Calculated properties

borosilicate glass B-O scission by HF (aqueous, cluster model B(OH)2-OSi(OH)3), 1 extra explicit H2O, 1 M etchant, associative mechanism by DLPNO-CCSD(T)/CBS//B3LYP-D4 plus ωB97M-V/SMD solvation (remark: this method missed its lab check; the change with temperature is unreliable) → log10 of the Eyring rate per bond in s⁻¹ (80 °C, 1 mol/L of etchant) 0.4
aqueous oxidation of the Si-Si bond of SiF-Si at a corner of a ten-atom cage cut from silicon and capped with H, as on a (111) face (a cluster model of silicon) by peracetic acid with HF, 3 additional explicit water molecules, 1 M preassociated etchant, stepwise oxidation by r2SCAN-D4/SMD//B3LYP-D4 (remark: this method missed its lab check; the change with temperature is unreliable) → log10 of the Eyring rate per bond in s⁻¹ (80 °C, 1 mol/L of preassociated etchant) 2.0